Simulation summary

ordered Ba₀.₅Sr₀.₅CuSi (P-6m2) / r2SCAN / enthalpy of formation: -0.34 eV atom⁻¹
FeIn₃ (P4₂/mnm) / PET-OMat-S (machine-learned potential) / enthalpy of formation: 0.04 eV atom⁻¹
Ru2Co3Rh (Pmm2) / MS1 (remark: doubtful: it includes the strain energy of another functional's geometry) / enthalpy of formation: 0.02 eV atom⁻¹
ordered ScSe₀.₂Te₀.₈ (R-3m) / PBEsol / enthalpy of formation: -1.26 eV atom⁻¹
La₂Ru₂Al₂C (C2/m) / r2SCAN (remark: doubtful: it includes the strain energy of another functional's geometry) / enthalpy of formation: -0.56 eV atom⁻¹
Ga2Al4P3As3 (Cm) / PBEsol / enthalpy of formation: -0.45 eV atom⁻¹
Hf₂TaS₅Te (P3m1) / MACE-MPA-0 (machine-learned potential) (remark: doubtful: it includes the strain energy of another functional's geometry) / enthalpy of formation: -1.22 eV atom⁻¹
Rb2AgBiF6 (Fm-3m) / rSCAN (remark: doubtful: it includes the strain energy of another functional's geometry) / enthalpy of formation: -2.42 eV atom⁻¹
CaBiAsO₆ (P312) / SevenNet-0 (machine-learned potential) / enthalpy of formation: -1.55 eV atom⁻¹
BaSn₇P₁₀ (P1) / r2SCAN / enthalpy of formation: -0.14 eV atom⁻¹
SrCd₅P₄ (P-3m1) / PBEsol / enthalpy of formation: -0.29 eV atom⁻¹
ordered Sr₀.₂Ba₀.₈O (C2/m) / r2SCAN (remark: doubtful: it includes the strain energy of another functional's geometry) / enthalpy of formation: -2.73 eV atom⁻¹